Within r2SCAN+U, Sr₄ScV₃O₁₂ (strontium scandium vanadium oxide) in I4/mmm is found to have a mean Bader charge (Sr) of 1.63 e, a mean Bader charge (Sc) of 2.06 e, a mean Bader charge (V) of 2.28 e and a mean Bader charge (O) of -1.29 e. SrUBr₆ (strontium uranium bromide) in C2/c was studied in r2SCAN+rVV10, where its electrons per atom (filled shells, U 6d) equals 2.2, its electrons per atom (filled shells, U 5f) equals 2.8, its band centre from the valence band top (filled shells, U 5f) equals -0.72 eV, its electrons per atom (filled shells, Br 4p) equals 5.4 and its band centre from the valence band top (filled shells, Br 4p) equals -2.41 eV. Within r²SCAN, intermetallic SrAgZn₃ in Cmcm is found to have a unscreened plasma energy of free electrons of 4.56 eV, a least unscreened plasma energy over polarisations of 3.70 eV, a lowest plasmon of 10.22 eV, a plasmonic quality −ε1/ε2 at 633 nm of 1.4, a sunlight absorbed by an opaque piece of 24 % and a daylight through a 10 nm film of 32 %. Within r²SCAN, intermetallic Ni₅AgGa₄ in P4/mmm is found to have an absorption of a small sphere in water (400 to 700 nm) of 26 μm²/μm³ and an absorption of a small sphere in water (700 to 1350 nm) of 6.1 μm²/μm³. Within r²SCAN, Sc₃RhN (scandium rhodium nitride) in Cmcm is found to have a unscreened plasma energy of free electrons of 2.26 eV, a least unscreened plasma energy over polarisations of 1.43 eV, a lowest plasmon of 11.57 eV, a plasmonic quality −ε1/ε2 at 633 nm of 0.05, a sunlight absorbed by an opaque piece of 49 % and a daylight through a 10 nm film of 44 %. Within r2SCAN+U, Li₆Mn₂O₅F₂ in P1 is found to have an electrons per atom (filled shells, Mn 3d) of 4.9, a band centre from the valence band top (filled shells, Mn 3d) of -3.65 eV, an electrons per atom (filled shells, O 2p) of 5.3, a band centre from the valence band top (filled shells, O 2p) of -2.81 eV, an electrons per atom (filled shells, F 2p) of 5.8 and a band centre from the valence band top (filled shells, F 2p) of -6.00 eV. Within r²SCAN, intermetallic Sc₂Mo in P4/nmm is found to have an interband ε2 (3 eV) of 14 and an interband ε2 (5 eV) of 7.8. Ca₂CeHfAs₄ (calcium cerium hafnium arsenide) in P2/m was studied in r²SCAN, where its mean Bader basin volume (Ca) equals 14.1 Å³, its mean Bader basin volume (Ce) equals 19.8 Å³, its mean Bader basin volume (Hf) equals 14.9 Å³ and its mean Bader basin volume (As) equals 33.6 Å³. Within r2SCAN+rVV10, NH₄InBr₄ in I4₁/a is found to have a hole mass (in the ab plane) of 3.5 m_e and a hole mass (along c) of 45 m_e. Within r2SCAN+U, CuInGaO₄ (copper indium gallium oxide) in R3m is found to have a field gradient Vzz (Cu) of 28.9 ×10²¹ V/m², a field gradient's asymmetry (Cu) of 0.00, a quadrupole coupling size (Cu) of 154 MHz, a highest NQR line (Cu) of 76.9 MHz, a field gradient Vzz (In) of 10.5 ×10²¹ V/m² and a field gradient's asymmetry (In) of 0.00. Within r²SCAN, Ba2AgRuO6 in Pmmn is found to have a formation energy of -1.73 eV/atom. MnRh₅S (manganese rhodium sulfide) in P4/mmm was studied in r²SCAN, where its electrons per atom (filled shells, Mn 3d) equals 5.5, its band centre from the Fermi level (filled shells, Mn 3d) equals -2.70 eV, its electrons per atom (filled shells, Rh 4d) equals 8.3, its band centre from the Fermi level (filled shells, Rh 4d) equals -2.73 eV, its electrons per atom (filled shells, S 3p) equals 4.1 and its band centre from the Fermi level (filled shells, S 3p) equals -7.08 eV.